Simulation summary

Q: What does HSE06 ΔSCF on r²SCAN+rVV10 geometries give for a surface Hf atom (bonded to 6 O, and to C of the adsorbate; 2.0 Å below the adsorbate-free surface's top heavy atom) beside intact adsorbed hexafluoroacetylacetone (enol) on hydroxylated m-HfO<sub>2</sub>(-111) with 2.3 terminal OH, 2.3 bridging OH and 2.3 H<sub>2</sub>O per nm² (0.76 nm⁻² coverage) (remark: its lab check passed, but had no case like this; at best metastable, as a reacted form is lower; a bond of the surface opens; less sure for a transition metal in a compound)?
A: The Hf 4f7/2 binding energy shift relative to the substrate peak is 0.11 eV.